First-principles data

underdense amorphous InGaZnO₄ of density 5.53 g/cm³, Ga atom (bonded to 4 O at 1.80 to 1.89 Å) (the higher in coupling of 2 such), quenched, defect-free, sample ID 5
functional: HSE06 on r2SCAN geometries
remark: such values missed their lab check; a learned potential made the glass
gallium-71 quadrupolar coupling C_Q: 25.6 MHz